First-principles data

optB88-vdW//r2SCAN+rVV10 run on clean ruthenium (0001) surface, reaction Hf(MeCp)2Me(OMe) → C14H19HfO* + H* (by C-H scission; Hf(MeCp)2Me(OMe) = methoxo(methyl)bis(methylcyclopentadienyl)hafnium) at a full inhibitor layer of butanethiol (bound by BuSH → C4H9S* + ½ H2; 5.7 per nm²), surface cell area 1.57 nm² (remark: not checked against measurements; a surface atom is drawn up, over an unknown barrier; from a constrained structure, not a true saddle; the inhibitors move aside, over an unknown barrier) finished: ΔE‡ relative to the separated reactants = 5.89 eV, activation energy Ea referenced to the adsorbed state = 6.72 eV, ΔE‡ shift of the TS level by the inhibitor (inhibited − uninhibited, best site on each) = 7.46 eV
HSE06-D3(BJ)//r2SCAN+rVV10 run on amorphous SiO2 with 4.1 OH per nm², reaction O-H* + MoCl5 → O-MoCl4* + HCl at a full inhibitor layer of (3-aminopropyl)triethoxysilane (bound by APTES + H* → SiC7H18NO2* + C2H6O; 1.4 per nm²), less one molecule per cell,, 1.45 nm² cell (remark: not checked against measurements; an unconfirmed saddle; one patch of a glass that a learned potential made; the slab has a lower form) finished: ΔE‡ relative to the separated reactants = -0.45 eV, activation energy Ea referenced to the adsorbed state = 1.06 eV, ΔE‡ shift of the TS level by the inhibitor (inhibited − uninhibited, best site on each) = 0.06 eV
rev-vdW-DF2//r2SCAN+rVV10 run on NH2/NH-terminated amorphous Si3N4 (4.3 NH2/nm², 4.3 NH/nm²), reaction N-H* + WF6 → N-WF5* + HF at a full inhibitor layer of acetylacetone (enol) (bound by Hacac + NH2* → C5H7O2* + NH3; 3.4 per nm²), less one molecule per cell,, surface cell area 1.16 nm² (remark: not checked against measurements; from a constrained structure, not a true saddle; its edge-sharing tetrahedra may be unusually reactive; one patch of a glass that a learned potential made; the slab has a lower form) finished: ΔE‡ relative to the separated reactants = 1.24 eV, activation energy Ea referenced to the adsorbed state = 1.61 eV, ΔE‡ shift of the TS level by the inhibitor (inhibited − uninhibited, best site on each) = 1.56 eV